orthorhombic Ta₂NbCo₆Ga₃ [Immm, #71]
functional: HSE06
calculated band gap Eg: 0.00 eV

orthorhombic LaLuAg₂Cu₂Zn₆ [Imm2, #44], (010) biaxial strain, ε = +1.6%
functional: PBEsol
lowest zone-centre optic mode frequency (negative when imaginary): 49.28 cm⁻¹

monoclinic Na₂SnZrSe₂S₂ [P2/m, #10]
functional: PBEsol
volume: 22.9 Å³ per atom

cubic CoW [Pm-3m, #221]
functional: SCAN
remark: not the ground state
volume: 13.2 Å³ per atom

orthorhombic Mo₄RhPt₃ [Amm2, #38]
functional: OFR2
DOS near EF (about ±0.2 eV): 0.596 states/eV per atom

cubic AuAgIn [F-43m, #216]
functional: PBEsol
remark: without LO-TO splitting
maximum zone-center phonon frequency (no LO-TO splitting): 141 cm⁻¹

orthorhombic Hf₂VCN₂ [Imm2, #44]
functional: PBEsol
remark: not the ground state; doubtful
longitudinal wave velocity of the polycrystalline aggregate: 6.569 km s⁻¹
transverse sound velocity vt of the polycrystalline aggregate: 3.851 km s⁻¹
Debye temperature derived from elastic moduli: 575.2 K

cubic Y₃ScS₄ [Pm-3m, #221]
functional: PBEsol
volume: 19.6 Å³ per atom